According to r²SCAN+rVV10, the reaction Ti-O + H2O → Ti-OH + H-O of one molecule with one Ti-O bond in TiO₂ glass (in the product formed at one 1.88 Å bond chosen for its low-lying saddle point, between the attacked Ti (bonded to 5 O) and the leaving O (bonded to 3 Ti, at 101° and 127° to the bond)) (remark: a learned potential made the glass; other bonds change too; the attacked bond doesn't fully break) has a distance of the departing oxygen atom from the attacked titanium atom of 2.06 Å, an internuclear distance r between the attacked titanium and the oxygen of the attacking molecule of 1.97 Å, a distance d(O–H) between the molecule's O and the H being transferred of 2.11 Å and a r(leaving O···transferred H) of 0.98 Å.
At the r²SCAN+rVV10 level, the reaction Ti-O + H2O → Ti-OH + H-O of one molecule with one Ti-O bond in TiSi₂O₆ glass (at one 1.8 Å bond picked as typical, with the attacked Ti bonded to 5 O, and the leaving O to 1 Si and 1 Ti at an angle of 123° to the bond, at the transition state) (remark: a learned potential made the glass; the attacked bond doesn't fully break; a higher saddle may lie on the way) shows a distance of the departing oxygen atom from the attacked titanium atom of 2.14 Å, an internuclear distance r between the attacked titanium and the oxygen of the attacking molecule of 1.93 Å, a distance d(O–H) between the molecule's O and the H being transferred of 1.66 Å and a r(leaving O···transferred H) of 1.00 Å.